Simulation summary

dissociation of adsorbed CH3Cl into CH3* and Cl* on Si-terminated Mo5Si3(110) / harmonic transition-state theory on optB88-vdW//rev-vdW-DF2 (remark: the same calculation in rev-vdW-DF2 missed its lab check on barriers) / log10 kf(200 °C) in s⁻¹: 11.2 / log10 kf(300 °C) in s⁻¹: 11.7 / log10 kf(400 °C) in s⁻¹: 12.1 / log10(k_rev/s⁻¹) at 300 °C, per site at unit coverages: -4.8 / log10 γ at 300 °C, γ = reaction probability per gas-surface collision: -0.6
unsupported (110) slab of rutile TiO2 (space group P42/mnm) containing 6 cation layers, 2×1 cell, bare, doped with 2 In for Ti and 1 O vacancy per 38 Å² cell, dopants in the second cation layer / r2SCAN on r2SCAN+rVV10 geometries (remark: the same calculation in r2SCAN+rVV10 missed its lab check) / In dopant segregation energy referenced to the mid-film position, negative for favorable segregation: -0.131 eV per In
GeO2 on Ge(001), Ge atom (bonded to 4 O at 1.72 to 1.74 Å; 3.7 Å from the defect's centre; 3.1 Å into the amorphous GeO2 from the interface) at interstitial H (charge -1; 3.9 Å into the amorphous GeO2 from the interface) in a stack / r2SCAN ΔSCF on HSE06 geometries (remark: atoms' shifts narrowly missed their lab check; one small model of the interface; a bond of the stack has broken; includes this model's interface dipole) / Ge 2p core-level shift relative to the mean binding energy inside defect-free Ge: 1.85 eV
PtSe2 under ZrSSe (S-Zr-Se from the bottom), AbC BaC-stacked bilayer, sites lettered from the bottom, anions in capitals, strained to a common lattice / rev-vdW-DF2 with spin-orbit coupling (remark: not checked against measurements) / calculated bandgap energy: 0.30 eV